Computed values

formula	symmetry	system	method	remark	result
Rb$_3$Mn$_2$Br$_7$	I4/mmm	neutral manganese vacancy, 24-atom host supercell	DFT (PBEsol)	not the ground state	total magnetization of the cell 13 μ_B; maximum local spin moment 4.106 μ_B
FeGa$_5$	I4/mcm	zinc replacing gallium (2-fold site), 1 of 20 replaced	r2SCAN meta-GGA	doubtful	total magnetization of the cell 6.804 μ_B
MgLa2GeO6	R-3	Cr substituting for Ge, 1 in 4	r2SCAN+rVV10	-	total magnetization of the cell 2 μ_B; maximum local spin moment 1.779 μ_B
K$_4$Ag$_2$SbBi	Amm2	neutral potassium vacancy (site 2 of 2), 32-atom host supercell	MS1	doubtful	total magnetization of the cell 0.497 μ_B; maximum local spin moment 0.071 μ_B
Na4CoO4	P-1	N substituting for O (site 4 of 4), 1 in 16	r2SCAN+rVV10	not the ground state	total magnetization of the cell 19 μ_B; maximum local spin moment 3.067 μ_B
CsRb$_2$IrO$_4$	I$\bar{4}$m2	neutral oxygen vacancy, 32-atom host supercell	r2SCAN meta-GGA	doubtful	total magnetization of the cell 6 μ_B
MgVO$_3$	Cmcm	sulfur replacing oxygen (2-fold site), 1 of 24 replaced	DFT-LDA	-	total magnetization of the cell 8 μ_B; maximum local spin moment 1.167 μ_B
Cu$_2$ZnSnO$_4$	C2/m	neutral zinc antisite on the tin site, 32-atom host supercell	DFT-LDA	-	total magnetization of the cell 2 μ_B; maximum local spin moment 0.201 μ_B
BiAlO$_3$	P4mm	germanium replacing bismuth, 1 of 8 replaced	DFT (PBEsol)	doubtful: the cell isn't fully relaxed	total magnetization of the cell 0.926 μ_B; maximum local spin moment 0.178 μ_B
BaGaTaO$_5$	C2/c	lead replacing gallium, 1 of 4 replaced	BEEF-vdW	-	total magnetization of the cell 0.999 μ_B; maximum local spin moment 0.175 μ_B
InCrBF6	P1	O substituting for F (site 4 of 6), 4.17% O	r2SCAN meta-GGA	-	total magnetization of the cell 15 μ_B; maximum local spin moment 3.183 μ_B
K2UO4	I4/mmm	neutral O vacancy (2-fold site), 35-atom cell	r2SCAN meta-GGA	-	total magnetization of the cell 2 μ_B; maximum local spin moment 1.161 μ_B
Mn4CrSe8	R-3m	Cd substituting for Mn (site 1 of 2), 1 in 8	HISS	-	total magnetization of the cell 31 μ_B; maximum local spin moment 4.550 μ_B
orthorhombic Ba2SiO4	Pnma	Cr substituting for Si, 1 in 4	AK13	-	total magnetization of the cell 1.996 μ_B; maximum local spin moment 1.823 μ_B
Cu2ZnGeTe4	I-4	Nb substituting for Cu (site 2 of 2), 1 in 8	DFT (PBEsol)	doubtful: the moment doesn't fit the electron count, so bands are partly filled on this k-mesh	total magnetization of the cell 0.689 μ_B; maximum local spin moment 0.516 μ_B
chalcopyrite AgAlS$_2$	-	lead replacing aluminum, 1 of 8 replaced	DFT (PBEsol)	doubtful: the moment doesn't fit the electron count, so bands are partly filled on this k-mesh	total magnetization of the cell 0.725 μ_B; maximum local spin moment 0.083 μ_B